Simulation summary

Ge1 S4 Se4 V4 (F-43m); HSE06; calculated band gap 0.74 eV
Mg3 Pt4 Zn1 (I4/mmm); r²SCAN; calculated band gap 0.00 eV
Ce2 Cs1 Se6 (Immm); r2SCAN+rVV10; calculated band gap 0.00 eV
LiBaLuS3 (Cmcm); HSE06; calculated band gap 2.70 eV